crystal & symmetry & case & functional & remark & result \\
\hline
NbMo₂Si₆ & C222 & -1% biaxial strain in the (001) plane & r2SCAN & - & density of states within about 0.2 eV of the Fermi energy 0.271 states/eV per atom; total energy per atom referenced to zero strain 3.890 meV/atom; average in-plane stress (tensile positive) -4.645 GPa \\
C54 TiSi2 & Fddd & +1.6% biaxial strain in the (100) plane & optB88-vdW & - & density of states within about 0.2 eV of the Fermi energy 0.391 states/eV per atom \\
NbNi₅ & F-43m & at 4 GPa & HSE06 & - & density of states within about 0.2 eV of the Fermi energy 0.432 states/eV per atom \\
ZrV2C & P63/mmc & - & LDA & - & density of states within about 0.2 eV of the Fermi energy 1.353 states/eV per atom \\
Hf2N & P-3m1 & - & LDA & - & density of states within about 0.2 eV of the Fermi energy 0.836 states/eV per atom; average Fermi velocity 2.951 10⁵ m/s \\
Nb2N & Pnnm & - & OFR2 & - & density of states within about 0.2 eV of the Fermi energy 0.478 states/eV per atom \\
diyttrium carbide electride & R-3m & - & PBEsol & - & density of states within about 0.2 eV of the Fermi energy 0.932 states/eV per atom; average Fermi velocity 2.288 10⁵ m/s \\
CuTiGe & I4/mmm & - & r²SCAN+SOC & - & density of states within about 0.2 eV of the Fermi energy 0.335 states/eV per atom \\
ScBr₂I & P6₃/mmc & - & MGGAC & - & density of states within about 0.2 eV of the Fermi energy 0.773 states/eV per atom \\
Nb7Mo & I4/mmm & - & OFR2 & - & density of states within about 0.2 eV of the Fermi energy 1.296 states/eV per atom \\
HfTiSi & P4/nmm & - & PBEsol & - & density of states within about 0.2 eV of the Fermi energy 0.797 states/eV per atom; polycrystalline shear modulus in the Voigt-Reuss-Hill approximation 69.54 GPa; Hill-averaged Young's modulus 180.3 GPa; elastic stiffness c11 186.1 GPa; elastic stiffness c12 141.8 GPa; elastic stiffness c13 92.93 GPa \\
AgZr₂Al & P4/mmm & on the lattice of MgZr2Al & LDA & - & density of states within about 0.2 eV of the Fermi energy 0.857 states/eV per atom; average Fermi velocity 3.961 10⁵ m/s \\
SrRuRhP₂ & I-4m2 & - & r²SCAN-L & - & density of states within about 0.2 eV of the Fermi energy 0.328 states/eV per atom \\
ScAu2Sb & P4/mmm & - & r2SCAN & - & density of states within about 0.2 eV of the Fermi energy 0.369 states/eV per atom; average Fermi velocity 6.218 10⁵ m/s; Drude plasma energy ħω_p averaged over directions 5.086 eV; intraband plasma frequency ω_p (E ∥ ab) 5.230 eV; free-carrier plasma energy in the c direction 4.787 eV; direction-averaged ρλ 14.66 10⁻¹⁶ Ω m² \\
ZrNbRe₂ & P4/mmm & +2.25% shear strain between [100] and [001] & PBEsol+SOC & - & density of states within about 0.2 eV of the Fermi energy 0.605 states/eV per atom; average Fermi velocity 5.134 10⁵ m/s \\
V6ZnSb & Pm-3 & - & r²SCAN+SOC & - & density of states within about 0.2 eV of the Fermi energy 1.587 states/eV per atom \\
Hf4PtPd & P4/mmm & - & r2SCAN & - & density of states within about 0.2 eV of the Fermi energy 0.536 states/eV per atom \\
InLaPt₄ & F-43m & - & r2SCAN & - & density of states within about 0.2 eV of the Fermi energy 0.437 states/eV per atom; Drude plasma energy ħω_p averaged over directions 3.186 eV; direction-averaged ρλ 19.84 10⁻¹⁶ Ω m² \\
W₂CuNi & Pmm2 & - & PBEsol & - & density of states within about 0.2 eV of the Fermi energy 0.732 states/eV per atom; average Fermi velocity 3.420 10⁵ m/s \\
Zr₄ZnSn & I422 & - & mBEEF & - & density of states within about 0.2 eV of the Fermi energy 1.049 states/eV per atom \\
SrLaO₄ & Cm & +2.25% biaxial strain in the (100) plane, other dimensions held & PBEsol & doubtful: the average over energy may be far from the value at the Fermi level itself, and can even change the other way & density of states within about 0.2 eV of the Fermi energy 1.101 states/eV per atom \\
LuCo₂Ge₂ & I4/mmm & - & HSE06 & - & density of states within about 0.2 eV of the Fermi energy 0.223 states/eV per atom \\
ScZrNi₂ & Fm-3m & - & LDA & - & density of states within about 0.2 eV of the Fermi energy 0.855 states/eV per atom; average Fermi velocity 3.840 10⁵ m/s \\
RuRh₃ & Pmmm & - & optB86b-vdW & - & density of states within about 0.2 eV of the Fermi energy 1.141 states/eV per atom; average Fermi velocity 4.528 10⁵ m/s \\